We ran PBE0 on HfTi₂GeO₈ in #12 and found that its calculated smallest direct gap is 4.150 eV.